We ran DFT-PBE on the (010) surface of orthorhombic CsPbBr3 in Pnma (4.7 Å film) and found that its surface energy is 0.1 J/m2. We ran DFT-r2SCAN on Zr substituting for Y in tetragonal YOCl in P4/nmm (1 in 8) and found that its substitution energy is 2.6 eV. When cubic CsRbAgInBr6 in F-43m, cubic is calculated with MACE-MPA-0 (machine-learned potential), the highest zone-centre vibration of the computed cell is 163.0 cm⁻¹. We ran DFT-PBE on monoclinic ordered Mg0.5Zn0.5SiN2 in P21, monoclinic and found that its volume is 11 Å³/atom. We ran revPBE on a sheet of 1T-HfS2 in P-3m1 (4 layers) and found that its ionization potential is 6.3 eV. We ran DFT-PBEsol on the (100) surface of VGeO4 in Cmmm (12.7 Å film) and found that its magnetic moment is 0.2 μB/atom. We ran PET-MAD-S 1.6 (machine-learned potential) on cubic ordered Ba0.25Sr0.75S in Pm-3m, cubic and found that its transverse speed of sound in a polycrystal is 2.962 km/s and its elastic Debye temperature is 317.4 K. We ran HSE06@PBE on a sheet of WSSe in R3m (2 layers) (remark: doubtful) and found that its electron affinity is 4.4 eV. We ran revPBE on tetragonal PtCuAl4 in I422, tetragonal and found that its computed band gap is 0.0 eV. When monoclinic HfZrWN3 in C2, monoclinic is calculated with SevenNet-0 (machine-learned potential), the volume is 11 Å³/atom. We ran DFT (LDA) on the V_N^{0} defect (site 2 of 6) in monoclinic InGa5N6 in Cm, monoclinic (36-atom cell) (remark: doubtful) and found that its net spin moment of the cell is 0.000 μB and its largest spin moment on one atom is 0.000 μB. We ran DFT-r2SCAN on the (010) surface of LaCu2InO4 in C2/m (5.5 Å film) and found that its electron affinity is 2.6 eV. When NaLiHg in P-6m2 is calculated with DFT-PBEsol, the density of states within about 0.4 eV of the Fermi level is 0.463 states/eV per atom. We ran DFT-PBEsol on the Zr_Hf defect in rhombohedral HfTa4C5 in R-3m, rhombohedral (1 in 4) and found that its substitution energy is 0.1 eV. When the Ge_Sn^{0} defect in rhombohedral ordered Si0.5Ge0.25Sn0.25 in R3m, rhombohedral (28-atom cell) is calculated with DFT-HSE06, the computed widest gap near the Fermi level is 0.759 eV and the computed gap between filled and empty levels is 0.759 eV. When the (0 1 0) face of orthorhombic VGeSn in Fdd2, orthorhombic (9.0 Å film) is calculated with DFT-PBEsol, the density of states within about 0.2 eV of the Fermi level is 0.947 states/eV per atom, the spin polarisation near the Fermi level is 15.79 % and the largest spin moment on one atom is 1.585 μB. We ran DFT (LDA) on the (0 0 1) face of monoclinic ordered Ge0.5Si0.5O2 in P21, monoclinic (21.1 Å film) and found that its electron affinity is 5.7 eV. We ran DFT-r2SCAN on orthorhombic ordered AlP0.25As0.5Sb0.25 in Cmmm, orthorhombic and found that its density is 4.506 g/cm³, its mean distance to the nearest neighbour is 2.597 Å, its lattice constant a is 7.686 Å, its lattice constant b is 10.66 Å, its lattice constant c is 3.692 Å and its mean distance from Al to its 6 nearest neighbours is 2.668 Å. When the Ge_Pb^{0} defect (next to 1 Ge and 3 Si) in trigonal Pb3Ge2Si in P3m1, trigonal (24-atom cell) is calculated with DFT-PBE, the mean outward shift of the defect site's first shell of neighbours is -0.189 Å and the largest shift of a host atom is 0.222 Å. When the (0 1 0) face of monoclinic ordered Ga0.75Al0.25Sb in Cm, monoclinic (10.8 Å film) is calculated with PBE+D4, the ionization potential is 4.5 eV. When the V_Si^{0} defect (site 1 of 3) in open-framework Si (Si24) (36-atom cell, from the pure elements) is calculated with SCC-DFTB (tight binding) (remark: doubtful), the formation energy is 4.2 eV. We ran DFT-PBE on the Hf_Zr^{0} defect in tetragonal ordered Hf0.5Zr0.5O2 in P-4m2, tetragonal (24-atom cell, from the pure elements) (remark: doubtful: it includes the strain energy of another functional's geometry) and found that its formation energy is -0.2 eV. We ran DFT-PBE on CoRu2Ni2Si10 in Imm2 and found that its formation energy is -0.4 eV/atom. When Sn substituting for Sb in Ge2SbGaTe4Se in P3m1 (1 in 4) is calculated with DFT-r2SCAN (remark: doubtful: it includes the strain energy of another functional's geometry), the substitution energy is -0.2 eV. When the N_C defect (next to 1 Si and 3 Ti) in hexagonal TiSi2C3 in P63mc, hexagonal (16.7% N) is calculated with PBE+U (remark: doubtful: the moment doesn't fit the electron count, so bands are partly filled on this k-mesh), the net spin moment of the cell is 0.880 μB and the largest spin moment on one atom is 0.511 μB. When the O_i^{0} defect in monoclinic MgCdZn4O6 in Cm, monoclinic (24-atom cell) is calculated with HSE06@PBE, the computed widest gap near the Fermi level is 2.611 eV and the computed gap between filled and empty levels is 2.611 eV. We ran PET-OMat-S (machine-learned potential) on a neutral Rh vacancy in RhB in P63/mmc (32-atom cell, B-rich) and found that its formation energy is 1.9 eV. When a neutral H interstitial in trigonal Te in P3121 (27-atom cell, from the pure elements) is calculated with PBE+D3 (remark: doubtful: it includes the strain energy of another functional's geometry), the formation energy is 1.0 eV. We ran DFT-PBEsol on the (11-20) face of trigonal In2AlAs3 in P3m1, trigonal (8.4 Å film) and found that its mean distance to the nearest neighbour is 2.531 Å, its distance between the film's outermost nuclei is 7.091 Å and its shortest distance between two atoms is 2.437 Å. When ScAl3Ga4S12 in R3 is calculated with DFT (LDA) (remark: doubtful: it includes the strain energy of another functional's geometry), the formation energy is -1.0 eV/atom. We ran DFT-PBEsol on the (11-20) face of rhombohedral ordered InGa0.5Al0.5O3 in R-3, rhombohedral (7.9 Å film) and found that its ionization potential is 6.5 eV. When the (0 0 1) face of orthorhombic W2Mo in Fmmm, orthorhombic (6.7 Å film) is calculated with DFT-PBE, the surface energy is 3.3 J/m2.